Formula	Space group	Case	Theory	Remark	Impurity solution energy relative to its pure element [eV]
L12-ordered CoPt3	-	Mn as a dilute alloying solute	r2SCAN	it replaces Co; with a chemical potential of -0.44 eV for the replaced atom	-1.87
Ti3AlC	Pm-3m	dilute Sn solute	r2SCAN	it replaces Al; with a chemical potential of -0.95 eV for the replaced atom	-0.97